First-principles data

In<sub>5</sub>AgY (No. 123) / r²SCAN+SOC / N(E) within ~0.4 eV of E<sub>F</sub> 0.390 states/eV per atom
AuCu3 (P63/mmc), neutral Cu vacancy, 24-atom cell / HSEsol / N(E) within ~0.4 eV of E<sub>F</sub> 0.233 states/eV per atom
In<sub>3</sub>AgPt<sub>2</sub>Y<sub>3</sub> (No. 157), point defect Va<sub>In</sub><sup>0</sup>, calculated in a cell of 27 atoms / PBEsol / N(E) within ~0.4 eV of E<sub>F</sub> 0.536 states/eV per atom
Sc<sub>4</sub>SbS<sub>2</sub> (No. 11), point defect Va<sub>Sb</sub><sup>0</sup>, calculated in a cell of 28 atoms / PBEsol (remark: doubtful: it relaxed to a cell whose proportions differ from the given one's by over 8%) / N(E) within ~0.4 eV of E<sub>F</sub> 0.673 states/eV per atom